beta-trisilicon tetranitride (P6_3/m, #176), hafnium substituting for silicon adjacent to phosphorus substituting for silicon, charge -1, C1 but nearly Cs symmetry, local vibrational mode: the only one, mostly of atoms other than the defect's P, in a phonon gap | RPBE at r2SCAN's lattice (remark: its lab check passed, but had no case like this; the structure may be metastable in r2SCAN) | harmonic frequency: 774 cm-1
Al (Fm-3m), W on Al's site | LAK + defect scattering theory | dilute-limit defect resistivity per at.%: 8.42 μΩ cm per at.%
NH3 on NiSi(111) with mixed Ni/Si termination, A = 1.16 nm² | RPBE//rev-vdW-DF2 (remark: not checked against measurements) | adsorption energy per adsorbate averaged over the adlayer, 0.9 per square nanometre, negative if bound: -0.72 eV
amorphous Ta2O5 with 4.7 OH per 100 Å² of surface, reaction O-H* + RuCp2 → O-Ru(C5H5)* + CpH (RuCp2 = bis(cyclopentadienyl)ruthenium), 1.27 nm² surface unit cell, gas-phase pressure of 10 Pa | transition-state theory on optB88-vdW//r2SCAN+rVV10 (remark: not checked against measurements; one patch of a glass that a learned potential made; the slab has a lower form) | Arrhenius desorption energy E_des of the gaseous product, T = 250 °C: 1.34 eV | log10 of the desorption rate constant of the gaseous product in s⁻¹ at 250 °C: 5.3